First-principles data

With the study of a defect (r²SCAN, against HSE06's band edges, with one trapped carrier's self-interaction removed), we obtain for Si substituting for vanadium in Al2RhV3O12 (#12) a peak position of the acceptor luminescence band of 1.61 eV and a classical capture barrier of 0.64 eV. Calculations on Nb substituting for W in KBiW2O8 (#15) with the study of a defect (r²SCAN, against HSE06's band edges) yield a peak position of the acceptor luminescence band of 1.80 eV.